r²SCAN+rVV10 gives AlSb (P42/mnm) (at 600 K) a phonon frequency below which 50% of the heat is carried for a grain size of 100 nm of 61 cm^-1 and a phonon frequency below which 90% of the heat is carried for a grain size of 100 nm of 109 cm^-1.
DFT (r2SCAN) predicts that pyrite PtP2 (600 K) has a phonon frequency below which 50% of the heat is carried for a grain size of 100 nm of 109 cm^-1 and a phonon frequency below which 90% of the heat is carried for a grain size of 100 nm of 172 cm^-1.
DFT (r2SCAN) gives La2P3N7 (#15) (600 K) a phonon frequency below which 50% of the heat is carried for a grain size of 100 nm of 98 cm^-1 and a phonon frequency below which 90% of the heat is carried for a grain size of 100 nm of 528 cm^-1.
DFT (r2SCAN) predicts that Y3WO9B (#173) (600 K) has a phonon frequency below which 50% of the heat is carried for a grain size of 100 nm of 62 cm^-1 and a phonon frequency below which 90% of the heat is carried for a grain size of 100 nm of 325 cm^-1.
r²SCAN+U predicts that clinopyroxene CoSrGe2O6 (600 K) has a phonon frequency below which 50% of the heat is carried for a grain size of 100 nm of 67 cm^-1 and a phonon frequency below which 90% of the heat is carried for a grain size of 100 nm of 231 cm^-1.
DFT (r2SCAN) predicts that Zn2MnPd2O8 (C2/m) (at 600 K) has a phonon frequency below which 50% of the heat is carried for a grain size of 100 nm of 74 cm^-1 and a phonon frequency below which 90% of the heat is carried for a grain size of 100 nm of 234 cm^-1.
r²SCAN+U gives CoTi4P6O24 (#148) (600 K) a phonon frequency below which 50% of the heat is carried for a grain size of 100 nm of 75 cm^-1 and a phonon frequency below which 90% of the heat is carried for a grain size of 100 nm of 394 cm^-1.
r²SCAN+rVV10 predicts that MnMgSe2 (#160) (300 K) has a phonon frequency below which 50% of the heat is carried for a grain size of 100 nm of 57 cm^-1 and a phonon frequency below which 90% of the heat is carried for a grain size of 100 nm of 108 cm^-1.